First-principles data

Ta2Nb10Sn3As (Pmmm)
functional: r2SCAN+SOC
electronic density of states near the Fermi level (within about 0.4 eV): 0.934 states/eV per atom

GaAlBAs3 (Pm), selenium replacing arsenic (site 6 of 6), 1 in 24
functional: OFR2
remark: doubtful: it includes the strain energy of another functional's geometry
substitution energy E_sub: 0.82 eV

NbVF6 (Fm-3m), molybdenum replacing niobium, 1 in 4
functional: DFT (LDA)
remark: not the ground state; doubtful
electronic density of states near the Fermi level (within about 0.4 eV): 0.692 states/eV per atom
spin polarization around the Fermi energy: -2.36 %
net magnetic moment of the simulation cell (spin only): 6.96 μ_B
largest local magnetic moment (spin contribution): 2.100 μ_B

A15 Fe(001) surface (Pm-3n), 9.4 Å film
functional: DFT-PBEsol
magnetization M: 2.27 μ_B/atom

Sc3Ru2IrAl3 (P-62m)
functional: PET-OMat-S (machine-learned potential)
volume: 17.2 Å³/atom

Pd3Ni(100) surface (I4/mmm), 5.7 Å film
functional: MS1
electronic density of states near the Fermi level (within about 0.2 eV): 0.980 states/eV per atom
spin polarization around the Fermi energy: -33.69 %
largest local magnetic moment (spin contribution): 1.369 μ_B

Cd5S2Te3 (Imm2), (100) surface, 8.8 Å film
functional: GAM
calculated E_gap: 1.62 eV

Nb6MoSn (Pm-3), lead replacing tin, 1 in 4
functional: HSEsol
electronic density of states near the Fermi level (within about 0.4 eV): 0.553 states/eV per atom

Sc2N(11-20) surface (R-3m), 6.4 Å film
functional: DFT-r2SCAN
average nearest-neighbor distance ⟨dNN⟩: 2.080 angstrom
film thickness (nucleus to nucleus): 4.865 angstrom
smallest interatomic separation: 2.004 angstrom

MgHgS2(100) surface (Pna2_1), 7.1 Å film
functional: DFT-HSE06
EA: 3.87 eV

Rh4SiP (R-3m), sulfur replacing phosphorus, 1 in 4
functional: BEEF-vdW
electronic density of states near the Fermi level (within about 0.4 eV): 0.530 states/eV per atom

MoCoNi2Si5(100) surface (I-4m2), 5.6 Å film
functional: HISS
E_vac − EF: 4.73 eV

Rb2VF2Cl4 (C2/m)
functional: LDA+U
remark: doubtful
effective mass of electrons: 7.37 m_e

B4PAs2Sb (Pmm2), silicon replacing phosphorus, 1 in 8
functional: DFT-r2SCAN
substitution energy E_sub: 0.99 eV

Sn3Si5 (Pmm2), neutral interstitial fluorine atom, 32-atom cell, Si-rich
functional: SevenNet-0 (machine-learned potential)
formation energy: -2.01 eV

Hf4MoGe3(101) surface (I4/mcm), 4.7 Å film
functional: DFT-r2SCAN
calculated E_gap: 0.00 eV